First-principles data

one N2 molecule on free-standing pristine hexagonal bilayer SiO2, at the transition state for passing through by r2SCAN+rVV10 → center-of-mass distance from the midplane of the sheet 1.99 Å, acute angle between the molecule's axis and the sheet's normal 0 degrees, Bader net charge Q_mol on the molecule -0.02 e, d_min(N_mol–O_sheet) 2.72 Å, d_min(N_mol–Si_sheet) 3.07 Å, N-N bond length in the molecule 1.099 Å
amorphous In-Zn oxide (In:Zn = 1:1), O atom (bonded to 3 In; 2.67 Å from the defect) at an O vacancy (charge +2; the missing O was bonded to 4 In; nearest metals In at 2.1 Å, In at 2.3 Å, In at 2.6 Å, In at 2.7 Å and Zn at 3.0 Å) by LAK on r2SCAN geometries (remark: such values missed their lab check; a learned potential made the glass; includes a lasting rearrangement of the glass) → ¹⁷O quadrupolar coupling constant C_Q 4.17 MHz
α-Al2O3, silicon–germanium defect pair (SiAl–GeAl), charge 0, atom: Si with 6 O at 1.82 Å, part of the defect by r2SCAN ΔSCF (remark: such values missed their lab check; the frozen core may make Si's shifts 10 to 20% too large) → Si 2p core-level binding energy shift relative to substitutional Si on the Al site in charge state +1 -0.64 eV, initial-state contribution to the Si 2p core-level shift relative to substitutional Si on the Al site in charge state +1 -0.58 eV, core-hole screening contribution to the Si 2p binding-energy shift with respect to substitutional Si_Al with charge +1 -0.06 eV
Co(CH2CHCH2)(CO) adsorbed on the Si-precovered (12.8 nm⁻²), Co/Si-terminated (100) surface of CoSi, 1.17 nm² cell by r2SCAN+rVV10//rev-vdW-DF2 (remark: the same calculation in rev-vdW-DF2 missed its lab check on clean surfaces; the slab's lower magnetic state isn't used) → ΔE_form (ref. Co(s), CH4(g), H2O(g), H2(g)) 4.24 eV, adsorption energy penalty vs. the clean surface (positive = weaker binding) 0.44 eV
a free-standing (001) film of 6 cation layers cut from polar orthorhombic (Pca21) HfO2, polar axis c, at -1.5% biaxial strain, bare, faces named by its polarization as cut by r2SCAN+rVV10 (remark: not checked against measurements; the film left that phase as it relaxed, and what it became depends on the search) → effective CN in cation plane 1, counted from the surface toward which the polarization points 4.8, effective CN in cation plane 2, counted from the surface toward which the polarization points 6.2, effective CN in cation plane 3, counted from the surface toward which the polarization points 6.5, effective CN in cation plane 4, counted from the surface toward which the polarization points 6.5, effective CN in cation plane 5, counted from the surface toward which the polarization points 6.2, effective CN in cation plane 6, counted from the surface toward which the polarization points 4.8
bare Cu(111), ordered monolayer of the phosphonic acid C8H19O3P (R-PO(OH)2 → RPO3H* + ½ H2, R = octyl) by optB88-vdW on rev-vdW-DF2 geometries (remark: not checked against measurements; a small difference, which magnifies errors) → incremental reaction energy per added molecule (3.64 → 4.55 nm⁻², negative if exothermic) -2.5 eV, incremental reaction energy per added molecule (4.55 → 5.21 nm⁻², negative if exothermic) -2.0 eV
a-Al2O3/a-InGaZnO4 interface with a nearby oxygen vacancy, 4.2 Å into the amorphous Al2O3 from interface 2, at a site bonded to 3 Al, Fermi level at the VBM of amorphous InGaZnO4, against O2 molecules by HSE06 hybrid DFT (remark: one site in one model; not converged with the cell's size; not checked against measurements) → formation energy for a defect charge of 0 6.40 eV
isolated slab with 6 metal-atom layers built from bulk ferroelectric Pca21 ZrO2 in the (100) orientation, polar axis c, with 2 HF taken up on each face per 26 Å² cell by r2SCAN+rVV10 (remark: not checked against measurements; sensitive to the arrangement of H; the k-mesh can miss a band edge) → EA (bulk band edge, mean of both faces) 3.23 eV
a 3-layer stack of WSi2N4 in AbBcBbA CaAbAaC AbBcBbA stacking, sites lettered from the bottom, anions in capitals by HSE06 on r2SCAN+rVV10 geometries (remark: not checked against measurements) → V_2 − V_1 (mean electrostatic potential at each layer's atoms, layers numbered from the bottom) -121.1 mV, V_3 − V_2 (mean electrostatic potential at each layer's atoms, layers numbered from the bottom) 121.1 mV
two-atom system of uncharged H and Zn in free space, lowest electronic state found, relative to the separate atoms by scalar-relativistic ωB97M-V (remark: not checked against measurements) → interaction energy at a separation of 0.25 Å 407.2 eV, interaction energy at a separation of 0.3 Å 261.9 eV, interaction energy at a separation of 0.35 Å 175.0 eV, interaction energy at a separation of 0.4 Å 121.2 eV, interaction energy at a separation of 0.45 Å 86.60 eV, interaction energy at a separation of 0.5 Å 63.58 eV
S in place of one Si atom in the top plane of the Si-terminated MnP-type RhSi(011) surface, axes b < a < c by RPBE on rescaled rev-vdW-DF2 geometries (remark: the same calculation in rev-vdW-DF2 missed its lab check on pure metals) → S_Si defect formation energy with chemical potentials from gas-phase H2S minus H2 for S and the elemental solid for Si 0.27 eV
dissociative ionization of gas-phase CHFClBr by electron impact to give CHFCl⁺ + Br + 2e⁻ by PBE0-D3(BJ)//ωB97X-D3(BJ) → thermochemical reaction threshold ΔE(0 K) 11.18 eV
cyclo[CH2CH2CH2CHCH] adsorbed on Mo(110) by detailed balance with unit sticking on r2SCAN+rVV10//rev-vdW-DF2 (remark: the same calculation in rev-vdW-DF2 missed its lab check on binding energies) → base-10 logarithm of the desorption rate constant in s⁻¹ at 200 °C -4.5, base-10 logarithm of the desorption rate constant in s⁻¹ at 300 °C -0.6, base-10 logarithm of the desorption rate constant in s⁻¹ at 400 °C 2.1
Ni3Al (Pm-3m), F trapped at a vacancy of Al, F next to 1 Al and 2 Ni, one Ni atom moved from its own site to a site of Al by r2SCAN meta-GGA (remark: not checked against measurements; run without spin, though r2SCAN would give the crystal moments) → E_b of interstitial F to the vacancy (no ZPE, E_b > 0 for attraction) 2.43 eV, ZPE-corrected binding energy of interstitial fluorine to the vacancy (positive for attraction) 2.47 eV
F on O's site in amorphous InGaZnO4 (cooled at 270 K/ps), at an O site originally bonded to Ga at 1.84 Å, Zn at 2.05 Å, In at 2.14 Å, Zn at 2.18 Å by DD-PBE0 (remark: a learned potential made the glass; not checked against measurements; one site in one model) → (-/+) charge transition level below the CBM -0.40 eV
(2×2)-O/Ru(0001) (0.25 ML, hcp hollow), C atom (in CH3In; bonded to 3 H and In) of reacted InMe3 (split into CH3In (on Ru) and 2 × CH3 (on Ru)), coverage 0.99 per nm² by r2SCAN ΔSCF on r2SCAN+rVV10 geometries (remark: its lab check passed, but had no case like this; other products may be lower) → binding energy of the C 1s photoemission line (zero at the Fermi level, calibrated using one measured line) 283.76 eV
one Al atom on free-standing monolayer 1H-MoS2 with two neighbouring empty S columns by r2SCAN+rVV10 (remark: this method missed its lab check) → E_ads at the most favorable site, referenced to the isolated atom, positive for binding 3.31 eV, relative energy of the permeation transition state (reference: isolated atom) -2.07 eV, most favorable site energy measured from bulk aluminum 0.42 eV, energy at the through-sheet saddle point with respect to bulk aluminum 1.67 eV, energy at the most stable site relative to an adatom on the pristine sheet -1.74 eV, energy at the top of the pass-through path measured from the adatom state on the pristine monolayer -0.49 eV
polar orthorhombic (Pca21) Hf0.5Zr0.5O2 with Y on 6.25% of the cation sites and compensating vacancies on 1.56% of the O sites, clamped to the polar phase's (001) plane at -3% biaxial strain, in its own lowest orientation, one quasi-random Hf15Zr15Y2O63 cell by r2SCAN+rVV10 → average Bader charge of Y 2.23 e, average Bader charge of Hf 2.72 e, average Bader charge of Zr 2.68 e, average Bader charge of O -1.36 e
monoclinic (P21/c) ZrO2 with Ca on 3.12% of the cation sites and compensating vacancies on 1.56% of the O sites, clamped to the polar phase's (001) plane at -3% biaxial strain, in its own lowest orientation, one quasi-random Zr31CaO63 cell by HSE06 on r2SCAN+rVV10 geometries (remark: not checked against measurements) → highest occupied level relative to that of the polar Pca2_1 film, aligned at the anions -0.13 eV, conduction-band-minimum shift from the polar Pca21 film's value, anion-aligned 0.04 eV
cleavage of the OsH–H bond in gas-phase OsH2 by CCSD(T)//ωB97X-D3(BJ) (remark: not checked against measurements) → bond strength (BDE, 0 K) 2.77 eV
amorphous mixed oxide of indium, gallium and zinc in the atomic proportions 3:1:2, In atom (bonded to 6 O; 3.73 Å from the defect) at interstitial H (charge -1; as H on metal; nearest metals Zn at 1.6 Å, Zn at 1.7 Å, Ga at 3.1 Å, In at 3.3 Å and In at 3.3 Å) by r2SCAN meta-GGA (remark: not checked against measurements; a learned potential made the glass; usually not the lowest form at this charge; without the cell's charged background, about 0.2 eV higher per unit of positive charge; with the core hole its sign may differ) → In 1s binding energy shift without final-state effects, relative to the In average in the defect-free film -0.50 eV, change in the atom's initial-state In 1s binding energy on introducing the defect 0.06 eV
Sm-doped antipolar orthorhombic Pbca HfO2 with 18.8% Sm on the cation sites and 4.69% charge-compensating O vacancies on the O sites, stress-free, one quasi-random Hf26Sm6O61 cell by DFT-LDA (remark: not checked against measurements; the polar phase is strongly distorted; a more distorted form of the stress-free antipolar phase is lower) → relative energy with respect to the ferroelectric Pca2_1 phase 5.8 meV per formula unit
diamond cubic Si, interstitial beryllium (Be_i), net spin 1 μB at charge +1 and 0 μB at charge 0, in a metastable form at charge 0 by HSE06 hybrid DFT (remark: such values missed their lab check) → emission linewidth at 0 K for electron capture by the +1 charge state 0.07 eV, PL band width W(0 K) for hole capture by the 0 state 0.09 eV
*SiSiSi → *Si2 + *Si over Ir(211) by optB88-vdW//rev-vdW-DF2 (remark: the same calculation in rev-vdW-DF2 missed its lab check; an adsorbate's atoms are at most weakly bonded to each other; the barrier may be too low, as DFT didn't follow the whole path; the top lies below the separated reactants or products) → activation energy from the adsorbed reactant 0.42 eV